crystal & system & method & remark & total energy relative to the wurtzite-structure film [meV per formula unit] \\
\hline
layered hexagonal Al$_{0.67}$Sc$_{0.33}$N doped with 8.33 cat% B, held flat & ε$_{xx}$ = ε$_{yy}$ = +2% referred to the wurtzite phase's (0001) plane, one SQS realization, Al$_{28}$Sc$_{16}$B$_4$N$_{48}$ & DFT (r2SCAN) & not checked against measurements & 143.3 \\
layered hexagonal AlN doped with 50 cat% Sc, held flat & ε$_{xx}$ = ε$_{yy}$ = +2% referred to the wurtzite phase's (0001) plane, one SQS realization, Al$_{24}$Sc$_{24}$N$_{48}$ & HSE06 on r²SCAN+rVV10 geometries & not checked against measurements & 15.0 \\
layered hexagonal (held flat) GaN with Sc on 16.7% of the cation sites & clamped to the wurtzite phase's (0001) plane at -2% biaxial strain, one quasi-random Ga40Sc8N48 cell & DFT (r2SCAN) & not checked against measurements & 550.9 \\
planar-constrained hexagonal h-AlN with 25% of the cations replaced by Mg and 12.5% by Ta & ε$_{xx}$ = ε$_{yy}$ = +2% referred to the wurtzite phase's (0001) plane, one SQS realization, Al$_{30}$Mg$_{12}$Ta$_6$N$_{48}$ & DFT (LDA) & not checked against measurements & 68.7 \\
layered hexagonal GaN doped with 25 cat% Sc, held flat & ε$_{xx}$ = ε$_{yy}$ = +1% referred to the wurtzite phase's (0001) plane, one SQS realization, Ga$_{36}$Sc$_{12}$N$_{48}$ & DFT (LDA) & not checked against measurements & 320.5 \\
layered hexagonal ZnO doped with 50 cat% Mg, held flat & ε$_{xx}$ = ε$_{yy}$ = -1% referred to the wurtzite phase's (0001) plane, one SQS realization, Zn$_{24}$Mg$_{24}$O$_{48}$ & r²SCAN+rVV10 & not checked against measurements & 233.6 \\
layered hexagonal (held flat) ZnO with Mg on 16.7% of the cation sites & clamped to the wurtzite phase's (0001) plane at 0% biaxial strain, one quasi-random Zn40Mg8O48 cell & DFT (LDA) & not checked against measurements & 239.2 \\
layered hexagonal AlN doped with 41.7 cat% Sc, held flat & ε$_{xx}$ = ε$_{yy}$ = 0% referred to the wurtzite phase's (0001) plane, one SQS realization, Al$_{28}$Sc$_{20}$N$_{48}$ & DFT (LDA) & not checked against measurements & 100.6 \\
layered hexagonal Al$_{0.67}$Sc$_{0.33}$N doped with 8.33 cat% La, held flat & ε$_{xx}$ = ε$_{yy}$ = -1% referred to the wurtzite phase's (0001) plane, one SQS realization, Al$_{28}$Sc$_{16}$La$_4$N$_{48}$ & HSE06 on r²SCAN+rVV10 geometries & not checked against measurements & 366.6 \\
layered hexagonal GaN doped with 16.7 cat% La, held flat & ε$_{xx}$ = ε$_{yy}$ = -3% referred to the wurtzite phase's (0001) plane, one SQS realization, Ga$_{40}$La$_8$N$_{48}$ & DFT (PBEsol) & not checked against measurements & 412.3 \\
layered hexagonal (held flat) ZnO & clamped to the wurtzite phase's (0001) plane at -1% biaxial strain & DFT (LDA) & not checked against measurements & 331.6 \\
layered hexagonal GaN doped with 16.7 cat% Lu, held flat & ε$_{xx}$ = ε$_{yy}$ = +2% referred to the wurtzite phase's (0001) plane, one SQS realization, Ga$_{40}$Lu$_8$N$_{48}$ & DFT (LDA) & not checked against measurements & 352.1 \\
planar-constrained hexagonal h-AlN with 8.33% of the cations replaced by Zn and 8.33% by Si & ε$_{xx}$ = ε$_{yy}$ = +3% referred to the wurtzite phase's (0001) plane, one SQS realization, Al$_{40}$Zn$_4$Si$_4$N$_{48}$ & DFT (r2SCAN) & not checked against measurements & 257.2 \\
layered hexagonal ZnO doped with 66.7 cat% Mg, held flat & ε$_{xx}$ = ε$_{yy}$ = +2% referred to the wurtzite phase's (0001) plane, one SQS realization, Mg$_{32}$Zn$_{16}$O$_{48}$ & HSE06 on r²SCAN+rVV10 geometries & not checked against measurements & 62.5 \\
layered-hexagonal AlN with zero layer buckling imposed & film constrained in plane to the (0001) net of the wurtzite phase, equibiaxial strain +3% & r²SCAN+rVV10 & not checked against measurements & 212.6 \\
planar-constrained hexagonal h-AlN with 16.7% of the cations replaced by Mg and 8.33% by Ta & ε$_{xx}$ = ε$_{yy}$ = +2% referred to the wurtzite phase's (0001) plane, one SQS realization, Al$_{36}$Mg$_8$Ta$_4$N$_{48}$ & DFT (LDA) & not checked against measurements & 146.4 \\
layered hexagonal (held flat) GaN with B on 8.33% of the cation sites & clamped to the wurtzite phase's (0001) plane at +1% biaxial strain, one quasi-random Ga44B4N48 cell & HSE06 on r²SCAN+rVV10 geometries & not checked against measurements & 444.5 \\
layered hexagonal AlN doped with 25 cat% Sc, held flat & ε$_{xx}$ = ε$_{yy}$ = -3% referred to the wurtzite phase's (0001) plane, one SQS realization, Al$_{36}$Sc$_{12}$N$_{48}$ & DFT (LDA) & not checked against measurements & 488.5 \\
layered hexagonal (held flat) AlN with Gd on 16.7% of the cation sites & clamped to the wurtzite phase's (0001) plane at -3% biaxial strain, one quasi-random Al40Gd8N48 cell & HSE06 on r²SCAN+rVV10 geometries & not checked against measurements & 537.9 \\
layered hexagonal Al$_{0.75}$Sc$_{0.25}$N doped with 8.33 cat% Ga, held flat & ε$_{xx}$ = ε$_{yy}$ = +1% referred to the wurtzite phase's (0001) plane, one SQS realization, Al$_{32}$Sc$_{12}$Ga$_4$N$_{48}$ & DFT (LDA) & not checked against measurements & 200.1 \\
layered hexagonal GaN doped with 8.33 cat% Sc, held flat & ε$_{xx}$ = ε$_{yy}$ = 0% referred to the wurtzite phase's (0001) plane, one SQS realization, Ga$_{44}$Sc$_4$N$_{48}$ & DFT (PBEsol) & not checked against measurements & 488.6 \\
layered hexagonal GaN doped with 16.7 cat% Gd, held flat & ε$_{xx}$ = ε$_{yy}$ = -2% referred to the wurtzite phase's (0001) plane, one SQS realization, Ga$_{40}$Gd$_8$N$_{48}$ & DFT (LDA) & not checked against measurements & 531.9 \\
layered hexagonal GaN doped with 8.33 cat% Lu, held flat & ε$_{xx}$ = ε$_{yy}$ = -3% referred to the wurtzite phase's (0001) plane, one SQS realization, Ga$_{44}$Lu$_4$N$_{48}$ & r²SCAN+rVV10 & not checked against measurements & 635.6 \\
layered hexagonal GaN doped with 33.3 cat% Sc, held flat & ε$_{xx}$ = ε$_{yy}$ = +2% referred to the wurtzite phase's (0001) plane, one SQS realization, Ga$_{32}$Sc$_{16}$N$_{48}$ & DFT (LDA) & not checked against measurements & 203.0 \\